According to GGA-PBE, TaWN2 (space group P3m1) (on the lattice of TaNbN2) has a mean nearest-neighbor separation of 1.982 angstrom and an avg. NN distance at the W site (4 neighbors) of 2.070 angstrom.